Q: What does transition-state theory on rev-vdW-DF2//r2SCAN+rVV10 give for the reaction Y-O-H* + GaMe3 → Y-O-GaMe2* + CH4 (next cycle's ligand exchange; following O-H* + YCp3 → O-Y(C5H5)2* + CpH and then O-Y(C5H5)2* + H2O → O-Y(C5H5)(OH)* + CpH and then O-Y(C5H5)(OH)* + H2O → O-Y(OH)2* + CpH; the grafted Y is bonded to three O and one OH of the surface) on SiO2(101) (α-cristobalite, 4.9 single silanols/nm²) (1.63 nm² supercell) (remark: r2SCAN+rVV10 missed its lab check on barriers; a surface group had already gained or lost an atom, unlike in the equation; the starting fragment isn't quite the equation's)?
A: The log10 of the barrier-crossing rate in s⁻¹ per vacant site from the gas phase at 200 °C and 1 Torr is -0.4, the log10 of the barrier-crossing rate in s⁻¹ per vacant site from the gas phase at 300 °C and 1 Torr is -0.3, the log10 of the barrier-crossing rate in s⁻¹ per vacant site from the gas phase at 400 °C and 1 Torr is -0.2, the log10 of the rate constant (s⁻¹) for reaction from the adsorbed state at 100 °C is -2.6, the log10 of the rate constant (s⁻¹) for reaction from the adsorbed state at 200 °C is 0.8 and the log10 of the rate constant (s⁻¹) for reaction from the adsorbed state at 300 °C is 3.0.